With DFT (PBEsol), we obtain for trigonal Ta3Mo3Ga2C4 [P3m1] a volume of 13 Å³/atom.

Calculations on monoclinic Zr3GeO8 [C2/m] with vdW-DF2 yield a mean electron effective mass of 0.57 m_e.

With r2SCAN meta-GGA, we obtain for an isolated sheet of Sn2PtS4Se2 an ionization energy of 6.6 eV.

Calculations on an isolated sheet of TaRhS4 with DFT (PBEsol) yield an electron affinity of 5.5 eV.